the dissociation of adsorbed RhCl₂ into adsorbed RhCl and Cl on P-precovered Rh(211) (3.7 P atoms per nm²) (1.07 nm² surface supercell) was studied in rev-vdW-DF2 (remark: this method missed its lab check on clean surfaces' barriers), where its forward barrier Ea,fwd, referenced to the adsorbed reactant equals 0.05 eV, its reverse activation barrier from the separately adsorbed products equals 0.48 eV and its transition-state destabilization relative to the clean surface, both energies referenced to the gas (positive = less stable) equals 0.63 eV. Within RPBE//rev-vdW-DF2, the reaction Mo(CH2CHCH2)Cp(CO)2* → Mo(CH2CHCH2)Cp(CO)* + CO* on Mo(110) precovered with 4.6 O per nm² (1.75 nm² surface supercell) is found to have a forward barrier Ea,fwd, referenced to the adsorbed reactant of 0.36 eV. the dissociation step SiH(CH₃)₃(ad) → SiH(CH₃)₂(ad) + CH₃(ad) on Ir(111) precovered with 7.8 × 10¹⁴ CH₃/cm² (1.03 nm² surface supercell) was studied in rev-vdW-DF2 (remark: this method missed its lab check on clean surfaces' barriers; only an estimate, as no saddle converged), where its forward barrier Ea,fwd, referenced to the adsorbed reactant equals 2.86 eV, its ETS − E(gas-phase reactant) equals 2.56 eV and its transition-state destabilization relative to the clean surface, both energies referenced to the gas (positive = less stable) equals 2.01 eV. the reaction H2* → 2 H* on Al-terminated RuAl(100) precovered with 20.5 H per nm² (1.07 nm² surface supercell) was studied in optB88-vdW//rev-vdW-DF2 (remark: the same calculation in rev-vdW-DF2 missed its lab check on clean surfaces' barriers), where its forward barrier Ea,fwd, referenced to the adsorbed reactant equals 1.28 eV, its reverse activation barrier from the separately adsorbed products equals 1.19 eV, its ETS − E(gas-phase reactant) equals 0.92 eV and its transition-state destabilization relative to the clean surface, both energies referenced to the gas (positive = less stable) equals 0.06 eV. the dissociation of adsorbed SiH₂Br₂ into adsorbed SiHBr₂ and adsorbed H on the Si-terminated (021) surface of ZrSi₂ (c < a < b setting) was studied in r2SCAN+rVV10//rev-vdW-DF2 (remark: the same calculation in rev-vdW-DF2 missed its lab check), where its forward barrier Ea,fwd, referenced to the adsorbed reactant equals 0.15 eV and its ETS − E(gas-phase reactant) equals -0.37 eV. Within rev-vdW-DF2, the CH₃CC* → CH₂CC* + H* step on a η2-CuAl(001) slab with Al/Cu termination, Miller indices referred to axes b < c < a (remark: this method missed its lab check) is found to have a forward barrier Ea,fwd, referenced to the adsorbed reactant of 1.32 eV. Within optB88-vdW//rev-vdW-DF2, Hf(NH)I₄* → Hf(HI)NI₃* on Hf/N-terminated HfN(100) (remark: the same calculation in rev-vdW-DF2 missed its lab check; the path's real top is probably higher; only an estimate, as no saddle converged) is found to have a forward barrier Ea,fwd, referenced to the adsorbed reactant of 2.06 eV. the reaction Ru(MeCp)2* → Ru(MeCp)* + (MeCp)* on Ru(0001) precovered with 7.5 CO per nm² (1.59 nm² cell) was studied in r2SCAN+rVV10//rev-vdW-DF2 (remark: the same calculation in rev-vdW-DF2 missed its lab check on clean surfaces' barriers), where its forward barrier Ea,fwd, referenced to the adsorbed reactant equals 1.41 eV.